First-principles data

## interstitial H at the Σ9 (221)[1-10] symmetric tilt grain boundary in fluorite CoSi2, GB solute coverage = 0.79 atoms nm⁻²
r²SCAN results
remark: not checked against measurements
segregation energy at the most favorable site relative to the corresponding bulk CoSi₂ site, negative if segregating: -0.69 eV